First-principles data

crystal, symmetry, functional, remark, result, measured
zincblende AlP, -, RPBE//rev-vdW-DF2, not checked against measurements; has imaginary modes, enthalpy of formation (from solid Al and black phosphorus) -0.7 eV/atom, -
V6Si5, "Ibam, No. 72", RPBE//rev-vdW-DF2, -, enthalpy of formation -0.5 eV/atom, "formation enthalpy = -542 kJ/mol (298 K, Knudsen effusion mass spectrometry)"